Calculated properties

## dissociative electron attachment to gas-phase (CH<sub>2</sub>SiH<sub>3</sub>)<sub>2</sub> yielding H⁻ and SiH<sub>3</sub>CHCH<sub>2</sub>SiH<sub>3</sub>, parent molecule: 1,4-disilabutane
PBE0-D3(BJ)//ωB97X-D3(BJ) results
remark: not checked against measurements
thermochemical onset at 0 K: 3.27 eV

## the reaction Sc(Me-amd)(Cp)* → Sc(Me-amd)* + (Cp)* on Al/Sc-terminated Al3Sc(111), Me-amd: N,N'-dimethylacetamidinate
RPBE//rev-vdW-DF2 results
remark: DFT didn't follow the whole path
forward activation barrier from the adsorbed reactant: 1.27 eV

## electron-attachment-induced OAc loss from gas-phase HfCl<sub>3</sub>(OAc) giving HfCl<sub>3</sub>⁻
B2GP-PLYP-D3(BJ)//ωB97X-D3(BJ) results
remark: not checked against measurements
thermochemical onset at 0 K: 4.41 eV

## hydroxylated monoclinic HfO<sub>2</sub>(-111) surface (2.3 terminal OH/nm², 2.3 bridging OH/nm²), O atom (bonded to H and O, and to Hf of the surface; donating an H bond to O) of intact adsorbed H2O2, at a coverage of 0.76/nm²
r²SCAN on r²SCAN+rVV10 geometries results
net Bader charge of the oxygen atom in the ground state: -0.74 e

## interstitial H near the interface of amorphous HfO2 on amorphous SiO2, 2.3 Å into the amorphous SiO2 from interface 2, bonded to 1 O at charge +1, bonded to 1 Si at charge -1, Fermi level at the VBM of amorphous HfO2, against H2 molecules
HISS results
remark: one site in one model; includes a wider rearrangement of the stack; the H stays a proton, with its electrons on the stack's own atoms; not checked against measurements
formation energy (q = 0): 1.60 eV

## gaseous Ta(SH)2⁻, triplet, anion of: bis(sulfanyl)tantalum
B2GP-PLYP-D3(BJ)//ωB97X-D3(BJ) results
remark: the singlet is spin-contaminated, so the true gap is probably about twice this; a ground state's spin is unsure
electronic energy difference (singlet minus triplet): 0.18 eV

## cubic C [Fd-3m], interstitial W atom, most stable configuration on the diffusion path
DFT (r2SCAN) results
remark: a rival form or path lies close; this method missed its lab check
minimum principal component of the elastic dipole tensor for q = 0 (positive = expansive): 42.7 eV
median of the three elastic dipole tensor eigenvalues for the defect with charge 0 (positive when the crystal tends to expand): 58.2 eV
maximum eigenvalue of the elastic dipole tensor P<sub>ij</sub> for q = 0 (positive = expansive): 104.1 eV

## dried amorphous SiO2, with strained, exposed Si and 1.4 free OH per nm², C atom (bonded to H and 2 C; one of 5 alike) of intact adsorbed aniline, coverage 0.69 per nm²
HSE06 ΔSCF on r²SCAN+rVV10 geometries results
remark: not checked against measurements; one small patch, and a learned potential made the glass; the surface is metastable, as it has a lower form
core-level C 1s binding-energy shift (relative to C bonded to H and 2 C in gaseous aniline, 1.39 and 1.40 Å from its heavy neighbours): 0.81 eV

## diamond cubic Si, monovacancy, ground-state configuration in each charge state
hybrid DFT (HSE06) results
remark: the spin is unsure
ΔE^f (q = -1, E<sub>F</sub> = E<sub>v</sub>, hydrostatic, ΔV/V<sub>0</sub> = -1.5%): -220 meV
ΔE^f (q = -1, E<sub>F</sub> = E<sub>v</sub>, hydrostatic, ΔV/V<sub>0</sub> = +1.5%): 190 meV
formation energy shift for q = -1 at E<sub>F</sub> = E<sub>V</sub> under -2% in-plane biaxial strain on (001), energetically preferred orientation: -874 meV
formation energy shift for q = -1 at E<sub>F</sub> = E<sub>V</sub> under +2% in-plane biaxial strain on (001), energetically preferred orientation: -64 meV
formation enthalpy change of the defect in charge state -1 with uniaxial loading along [110] to -1% strain, preferred orientation, Fermi energy at the valence-band edge: -320 meV
formation enthalpy change of the defect in charge state -1 with uniaxial loading along [110] to +1% strain, preferred orientation, Fermi energy at the valence-band edge: -10 meV

## amorphous phase of In-Ga-Zn-O with 1:3:2 cation stoichiometry, Ga atom (bonded to 4 O; 3.84 Å from the defect) at an O vacancy (charge +2; the missing O was bonded to 2 Ga and 1 Zn; nearest metals Ga at 2.3 Å, Zn at 2.7 Å, Ga at 3.2 Å, Ga at 3.4 Å and Zn at 3.5 Å)
LAK on r²SCAN geometries results
remark: such values missed their lab check; a learned potential made the glass
⁷¹Ga quadrupole coupling C_Q (eQV_zz/h): -14.1 MHz

## reaction Ru(C6H6)(chd)* → Ru(C6H6)* + chd* on Al-terminated RuAl(100), chd: 1,3-cyclohexadiene
RPBE//rev-vdW-DF2 results
remark: a lower path, on which other bonds change too, may exist; a much lower path may exist; no saddle, and the path may rise further; the reactant is unbound in this method, so this means little
energy barrier of the proposed pathway from the adsorbed reactant: 3.78 eV

## perovskite polymorph of BaSnO<sub>3</sub>, (110) film at -2% biaxial strain, space group Cmmm, pseudocubic axes a ≤ b
r²SCAN+rVV10 results
remark: not checked against measurements; functionals give different space groups
lattice parameter along the a axis: 4.106 Å
unit-cell dimension b: 4.106 Å
c: 4.039 Å
volume per formula unit: 68.06 Å^3
average bond angle at anions shared by neighboring octahedra: 180.0 degrees
maximum deviation from 90° of the angles between lattice vectors: 1.9 degrees